Compound	Case	Theory	Remark	log10 of the forward prefactor in s⁻¹ at 250 °C, with the adsorbed state as the initial state	log10 of the surface reaction rate constant relative to the adsorbed state, k in s⁻¹, T = 250 °C
bare Cu(111) surface	reaction AlEt3 → AlEt2* + Et* (AlEt3 = triethylaluminium) at a full inhibitor layer of aniline (bound by aniline → C6H6N* + ½ H2; 5.4 per nm²), surface cell area 1.48 nm², p = 10 Pa	transition-state theory on r2SCAN+rVV10	not checked against measurements; a structure isn't fully relaxed; a surface atom is drawn up, over an unknown barrier; an inhibitor lifts off the surface, over an unknown barrier; from a constrained structure, not a true saddle; includes a rearrangement of the surface; the inhibitors move aside, over an unknown barrier; with estimated vibrations	11.7	-30.9
bare Ru(0001) surface	reaction [C6H5O]* + Hf(NMe2)4 → NMe2* + [C6H5O]Hf(NMe2)3* (Hf(NMe2)4 = tetrakis(dimethylamido)hafnium) at a full inhibitor layer of phenol (bound by phenol → C6H5O* + ½ H2; 2.5 per nm²), less one molecule per cell,, surface cell area 1.57 nm², p = 10 Pa	transition-state theory on r2SCAN+rVV10	not checked against measurements; an unconfirmed saddle; with estimated vibrations	8.6	2.3